Relaxed structures from a DFT study of the gas-phase ligand exchange YCl3 + SiH3N(CH3)2 → Y(N(CH3)2)Cl2 + SiH3Cl

They can include metastable forms and fragments. Learned potentials proposed many of the starting structures.

The reactants' complex (2 C, 3 Cl, 9 H, 1 N, 1 Si and 1 Y atoms, singlet), relaxed in ωB97X-D3(BJ):
17
pbc="F F F"
Y -1.499 -1.496 0.317
Cl -2.157 -0.491 2.47
Cl -0.124 -3.54 0.322
Cl -2.913 -1.105 -1.665
C 0.875 -0.33 -1.253
H 1.603 0.411 -1.624
H 1.415 -1.244 -0.963
H 0.18 -0.578 -2.072
N 0.119 0.199 -0.092
C -0.574 1.464 -0.431
H -1.217 1.311 -1.31
H -1.203 1.776 0.415
H 0.151 2.267 -0.655
Si 1.136 0.322 1.372
H 2.485 0.771 0.94
H 1.203 -1.04 1.946
H 0.52 1.303 2.284
